First-principles data

| formula | space group | functional | result |
|---|---|---|---|
| HoCoGe$_2$ | Cmcm | r²SCAN | mean atoms-in-molecules (AIM) basin volume for Ho 16.3 Å³; mean atoms-in-molecules (AIM) basin volume for Co 14.0 Å³; mean atoms-in-molecules (AIM) basin volume for Ge 19.4 Å³ |
| Ti$_2$GaGe | P2$_1$/m | r²SCAN | mean atoms-in-molecules (AIM) basin volume for Ti 11.4 Å³; mean atoms-in-molecules (AIM) basin volume for Ga 19.8 Å³; mean atoms-in-molecules (AIM) basin volume for Ge 21.8 Å³ |
| ZrCu$_2$Al$_2$ | I4/mmm | r²SCAN | mean atoms-in-molecules (AIM) basin volume for Zr 15.6 Å³; mean atoms-in-molecules (AIM) basin volume for Cu 22.3 Å³; mean atoms-in-molecules (AIM) basin volume for Al 8.8 Å³ |
| SrNi$_4$As$_2$ | R-3m | r²SCAN | mean atoms-in-molecules (AIM) basin volume for Sr 18.7 Å³; mean atoms-in-molecules (AIM) basin volume for Ni 11.9 Å³; mean atoms-in-molecules (AIM) basin volume for As 21.2 Å³ |
| Rb$_2$Li$_2$ZrS$_4$ | C2/m | r²SCAN | mean atoms-in-molecules (AIM) basin volume for Rb 27.1 Å³; mean atoms-in-molecules (AIM) basin volume for Li 3.4 Å³; mean atoms-in-molecules (AIM) basin volume for Zr 12.9 Å³; mean atoms-in-molecules (AIM) basin volume for S 33.0 Å³ |
| Ti$_5$Ga$_3$ | I4/mcm | r²SCAN | mean atoms-in-molecules (AIM) basin volume for Ti 12.6 Å³; mean atoms-in-molecules (AIM) basin volume for Ga 22.2 Å³ |
| Fe$_{17}$InO$_{24}$ | Imm2 | r²SCAN+U | mean atoms-in-molecules (AIM) basin volume for Fe 8.6 Å³; mean atoms-in-molecules (AIM) basin volume for In 13.9 Å³; mean atoms-in-molecules (AIM) basin volume for O 12.4 Å³ |
| WCrMn$_2$Fe$_2$Al$_2$ | P-4m2 | r²SCAN | mean atoms-in-molecules (AIM) basin volume for W 18.6 Å³; mean atoms-in-molecules (AIM) basin volume for Cr 12.9 Å³; mean atoms-in-molecules (AIM) basin volume for Mn 14.0 Å³; mean atoms-in-molecules (AIM) basin volume for Fe 14.9 Å³; mean atoms-in-molecules (AIM) basin volume for Al 9.6 Å³ |